Simulation summary

1. Ti2Si2O7(1 1 0) surface [C2/m]: the study of adsorption in HSE06+D4 (starting from r2SCAN's structures) adsorption energy E_ads of H2O calculated using HSE06 with the D4 dispersion correction -1.03 eV, adsorption energy E_ads of NH3 calculated using HSE06 with the D4 dispersion correction -1.22 eV, adsorption energy of H2O relative to that of NH3 at the HSE06-D4 level 0.18 eV
2. scheelite-type HfGeO4(0 0 1) surface, slab: large: the study of adsorption in HSE06+D4 (starting from r2SCAN's structures) adsorption energy E_ads of H2O calculated using HSE06 with the D4 dispersion correction -1.02 eV, adsorption energy E_ads of NH3 calculated using HSE06 with the D4 dispersion correction -1.16 eV, adsorption energy of H2O relative to that of NH3 at the HSE06-D4 level 0.14 eV